Simulation summary

According to rev-vdW-DF2//r2SCAN+rVV10, the etch step (*O)3Si(OH) + HF(g) → (*O)2SiF(OH) + *OH (HF breaking the Si-O back bond) on amorphous SiO2 with 1.4 free OH per nm² (at the Si that starts bonded to O at 1.62, O at 1.63, O at 1.65 and O at 1.66 Å, whose 1.66 Å bond breaks, 1.45 nm² cell) (remark: not checked against measurements; one patch of a glass that a learned potential made; one site of one small amorphous model; the surface is metastable, as it has a lower form) has an initial-state adsorption energy E_ad (negative for binding) of -0.37 eV, a product energy relative to the separated reactants of -1.68 eV and a relative energy of the product at the best site found (separated reactants as zero) of -1.77 eV.
According to r2SCAN+rVV10, the etch step (*Si)SiH2F + H2O(g) → *SiH + SiH2F(OH)(g) (H2O breaking the last Si-Si back bond) on Si(111) with a single hydrogen atom chemisorbed on each first-layer silicon atom (simulation box with 1.15 nm² in-plane area) (remark: not checked against measurements) has an initial-state adsorption energy E_ad (negative for binding) of -0.23 eV, an E_rxn (non-interacting products minus non-interacting reactants) of -0.87 eV, a reaction energy before product desorption (relative to isolated reactants) of -1.06 eV and a desorption energy of the gas-phase product of 0.19 eV.
According to HSE06-D3(BJ)//r2SCAN+rVV10, the reaction Si3H8(g) → Si2H5* + SiH3* (dissociative adsorption; Si2H5 goes to the Ge atom and SiH3 to the Si atom) at the two atoms of one dimer (bare Si and bare Ge) on otherwise hydrogen-terminated Si(001) 2x1 surface (slab model with a 2.36 nm² lateral cell) (remark: not checked against measurements) has a pre-reaction adsorption energy, negative when bound of -0.82 eV and a reaction energy from separated reactants to product of -2.79 eV.